crystal, space group, method, remark, E_form [eV/atom]
TaCo₂In, "Fm3̄m, #225", DFT-HSE06, -, -0.22
LaCo2Ag, P4/mmm, DFT-r2SCAN, -, 0.40
ordered Mg₀.₂₅Zn₀.₇₅S, "P4̄3m, #215", WC, doubtful: it includes the strain energy of another functional's geometry, -0.97
SrTiF₆ (strontium fluorotitanate), "R3̄m, #166", DFT (LDA), -, -3.85
Mo₂TiS₃Se₃, "R3, #146", MS-B86bl, doubtful: it includes the strain energy of another functional's geometry, -0.64
Pd₃CuAu₂In₆, "R3̄, #148", DFT (LDA), doubtful: it includes the strain energy of another functional's geometry, -0.29
PdAgN₂, "R3̄m, #166", MACE-MPA-0 (machine-learned potential), -, 1.00
Pd₂AuIn, "P4/mmm, #123", DFT (LDA), -, -0.46
BaMgPd2, R-3m, DFT-PBEsol, -, -0.53
Sc₂NiAl, "Pmm2, #25", DFT-PBEsol, -, -0.43
BaV₂PdO₈, "P3̄, #147", r²SCAN+D3(BJ)-ATM, -, -2.23
In2Ga2AlP5, Imm2, DFT-PBEsol, -, -0.35
ordered Zr₀.₅Ti₀.₅Sb, "R3̄m, #166", OFR2, -, -0.50
Ti4SiC2S, P-6m2, DFT-HSE06, -, -1.16
CaPbZr₂O₆, "Imm2, #44", DFT-PBEsol, doubtful: two programs disagree under PBEsol, -2.94
Cd₂Zn₃S₃Te₂, "R3m, #160", PET-OMAD-S (machine-learned potential), -, -0.52